Calculated properties

Task: estimate the r2SCAN meta-GGA result for monoclinic La6CoAg2N (space group P21/c).
Answer: field gradient Vzz (Co) 4.66 ×10²¹ V/m², field gradient's asymmetry (Co) 0.89, quadrupole coupling size (Co) 47.3 MHz, highest NQR line (Co) 9.28 MHz, field gradient Vzz (Ag) -5.67 ×10²¹ V/m² and field gradient's asymmetry (Ag) 0.84

Task: estimate the r2SCAN meta-GGA result for RhPt2Cu (space group I4/mmm).
Answer: interband ε2 (0.5 eV) 114, interband ε2 (0.75 eV) 79, interband ε2 (1 eV) 59, interband ε2 (1.25 eV) 60, interband ε2 (1.5 eV) 64 and interband ε2 (2 eV) 32

Task: estimate the r2SCAN meta-GGA result for tetragonal Mg4Au3Zn (space group P4/mmm).
Answer: interband ε2 (3 eV) 2.8 and interband ε2 (5 eV) 2.8

Q: What does r2SCAN meta-GGA give for orthorhombic TiNb2Pt (space group Ama2)?
A: The states at the Fermi level per eV per atom of its element (Ti 3d) is 0.50, the states at the Fermi level per eV per atom of its element (Nb 4d) is 0.68 and the states at the Fermi level per eV per atom of its element (Pt 5d) is 0.27.

Task: estimate the r2SCAN meta-GGA result for orthorhombic CaAgAu2 (space group Pmmn).
Answer: formation energy -0.5 eV per atom

Q: What does r2SCAN+rVV10 give for monoclinic K2CrNpTe4 (space group P2/m)?
A: The nearest neighbours (Cr–Te) is 2.88 Å, the nearest neighbours (Np–Te) is 3.10 Å and the nearest neighbours (K–Te) is 3.39 Å.

Q: What does r2SCAN meta-GGA give for orthorhombic SrNiPaS3 (space group Cmcm)?
A: The nearest neighbours (Ni–S) is 2.28 Å, the nearest neighbours (Pa–S) is 2.72 Å and the nearest neighbours (Sr–S) is 3.00 Å.

Q: What does r2SCAN+rVV10 give for monoclinic SbTeSe3 (space group P21/m)?
A: The permittivity at 633 nm (ε1) is 0.44 and the permittivity at 633 nm (ε2) is 9.8.